Within PET-MAD-S 1.6+D3(BJ) (machine-learned potential), trigonal Bi4As2Se3 (P-3m1, no. 164) is found to have an average volume per atom of 27.8 Å³ per atom.